First-principles data

With r²SCAN+U, we obtain for Ce<sub>3</sub>P<sub>4</sub>O<sub>16</sub> in P-1 a formation energy of -3.00 eV per atom. Calculations on InSc<sub>2</sub>Ge<sub>2</sub> in P4/mbm with r2SCAN yield a formation energy of -0.65 eV per atom. With r²SCAN+rVV10, we obtain for NbTl<sub>2</sub>Se<sub>2</sub> in R3m a formation energy of -0.66 eV per atom. With r2SCAN, we obtain for YLu<sub>3</sub>S<sub>6</sub> in Fdd2 a formation energy of -2.34 eV per atom. With r²SCAN+rVV10, we obtain for Bi<sub>3</sub>SbS<sub>6</sub> in Pmc2<sub>1</sub> a formation energy of -0.42 eV per atom. With r2SCAN, we obtain for PbBe<sub>9</sub>Cu<sub>8</sub>Pd<sub>2</sub> in P4/nmm a formation energy of -0.15 eV per atom. Calculations on Ti7Sn3O20 in Cmmm with HSE06 yield a formation energy of -2.71 eV per atom. Calculations on Zr<sub>30</sub>In<sub>5</sub>CBi<sub>18</sub> in P-31m with PBEsol yield a formation energy of -0.48 eV per atom. Calculations on Ni<sub>2</sub>Co<sub>2</sub>Re in C2/m with r2SCAN yield a formation energy of 0.07 eV per atom. Calculations on NbIrZn2 in F-43m with r2SCAN yield a formation energy of -0.36 eV per atom. Calculations on Hf<sub>6</sub>Y<sub>5</sub>La<sub>2</sub>N<sub>15</sub> in C2/m with r2SCAN yield a formation energy of -1.87 eV per atom. With r2SCAN, we obtain for WTiCu<sub>2</sub>Ag<sub>2</sub>Rb<sub>2</sub>S<sub>8</sub> in Pma2 a formation energy of -0.83 eV per atom. With r2SCAN, we obtain for Ta<sub>3</sub>Zr<sub>2</sub>YC<sub>6</sub> in C2/m a formation energy of -0.80 eV per atom. In experiments on Sm2Mo3O12 (orthorhombic, Pba2), the formation enthalpy is -4276 kJ/mol. With HSE06, we obtain for monoclinic samarium molybdate a formation energy of -2.54 eV per atom. With r2SCAN, we obtain for Cu3VSe4 in Fmm2 a formation energy of -0.51 eV per atom. Calculations on ordered Ga<sub>0.125</sub>Al<sub>0.875</sub>N in Cm with HSE06 yield a formation energy of -1.39 eV per atom. Calculations on Cs5Ge3 in C2 with r2SCAN yield a formation energy of -0.22 eV per atom. Calculations on Al<sub>8</sub>ZnPt<sub>4</sub>Ni<sub>6</sub>Hf in I4/mmm with PBEsol yield a formation energy of -0.76 eV per atom. With r2SCAN, we obtain for TiHf<sub>3</sub>N in C2/m a formation energy of -0.78 eV per atom. With r²SCAN+rVV10, we obtain for Sn3O4 in Pbcn a formation energy of -1.64 eV per atom. Calculations on Pt2CuAg in R-3m with r2SCAN yield a formation energy of -0.13 eV per atom. With r2SCAN, we obtain for Zn2SnS4 in I-4 a formation energy of -0.73 eV per atom. With r²SCANh, we obtain for In<sub>7</sub>Cd<sub>15</sub>MgCu<sub>8</sub>BS<sub>32</sub> in P1 a formation energy of -0.75 eV per atom. Calculations on AuV<sub>3</sub>C<sub>2</sub> in C2/m with r2SCAN yield a formation energy of -0.47 eV per atom.